When PdPt4Se8 (R-3m) is calculated with r²SCAN, the interband contribution to ε_2 at 3 eV is 10 and the interband contribution to ε_2 at 5 eV is 4.7.

When ZrFe4Ag (F-43m) is calculated with r²SCAN, the interband contribution to ε_2 at 3 eV is 13 and the interband contribution to ε_2 at 5 eV is 7.8.

When MoPdPt6 (P4/mmm) is calculated with r²SCAN, the interband contribution to ε_2 at 0.5 eV is 119, the interband contribution to ε_2 at 0.75 eV is 84, the interband contribution to ε_2 at 1 eV is 82, the interband contribution to ε_2 at 1.25 eV is 108, the interband contribution to ε_2 at 1.5 eV is 65 and the interband contribution to ε_2 at 2 eV is 35.

When La4InGe2 (I-42d) is calculated with r²SCAN, the interband contribution to ε_2 at 3 eV is 11 and the interband contribution to ε_2 at 5 eV is 8.3.

When LaCu2Al2 (I4/mmm) is calculated with r²SCAN, the interband contribution to ε_2 at 3 eV is 8.6 and the interband contribution to ε_2 at 5 eV is 8.8.

When CaTaAs2 (R-3m) is calculated with r²SCAN, the interband contribution to ε_2 at 0.5 eV is 19, the interband contribution to ε_2 at 0.75 eV is 19, the interband contribution to ε_2 at 1 eV is 19, the interband contribution to ε_2 at 1.25 eV is 15, the interband contribution to ε_2 at 1.5 eV is 12 and the interband contribution to ε_2 at 2 eV is 6.4.

When Nd2ScSi2 (P4/mbm) is calculated with r²SCAN, the interband contribution to ε_2 at 0.5 eV is 26, the interband contribution to ε_2 at 0.75 eV is 20, the interband contribution to ε_2 at 1 eV is 19, the interband contribution to ε_2 at 1.25 eV is 28, the interband contribution to ε_2 at 1.5 eV is 25 and the interband contribution to ε_2 at 2 eV is 16.

When BaPd4Ga4 (I4/m) is calculated with r²SCAN, the interband contribution to ε_2 at 0.5 eV is 67, the interband contribution to ε_2 at 0.75 eV is 61, the interband contribution to ε_2 at 1 eV is 41, the interband contribution to ε_2 at 1.25 eV is 25, the interband contribution to ε_2 at 1.5 eV is 17 and the interband contribution to ε_2 at 2 eV is 13.